Simulation summary

PET-OMat-S+D3(BJ) (machine-learned potential) predicts that rhombohedral ordered HgS0.4Se0.6 (space group R3m, #160) (remark: without LO-TO splitting) has a top zone-centre optical mode of 263 1/cm.
DFT (PBEsol) gives tetragonal MgIn2GeN4 (space group I-42m, #121) a ΔHf of -0.3 eV atom⁻¹.
r2SCAN meta-GGA gives tetragonal Ca2NiPtN (space group P4/mmm, #123) a basal-plane ρλ of 161.7 10⁻¹⁶ Ω m², a ρ × λ parallel to the c axis of 7.591 10⁻¹⁶ Ω m², a Poisson's ratio (Voigt–Reuss–Hill average) of 0.273, a speed of sound (longitudinal, polycrystalline) of 4.924 km/s, a transverse elastic wave velocity in the polycrystal of 2.751 km/s and a θD^el of 352.6 K.
LAK predicts that orthorhombic CsKPdCl4 (space group Pmmm, #47) has a computed bandgap energy of 2.0 eV.
HSEsol gives Ti5CuAl4 (space group P4/mmm) a computed bandgap energy of 0.0 eV.
DFT (PBEsol) gives tetragonal ScZr2Mg (space group I-4m2, #119) (remark: without LO-TO splitting) a top zone-centre optical mode of 260 1/cm.
optPBE-vdW predicts that cubic Sr2YAuO6 (space group Fm-3m, #225) has a Poisson's ratio (Voigt–Reuss–Hill average) of 0.293, a speed of sound (longitudinal, polycrystalline) of 5.823 km/s, a transverse elastic wave velocity in the polycrystal of 3.148 km/s and a θD^el of 428.8 K.
rVV10 predicts that NiTe (space group R-3m) (+1% uniaxial strain along [1-100]) (remark: without LO-TO splitting) has a top zone-centre optical mode of 228 1/cm.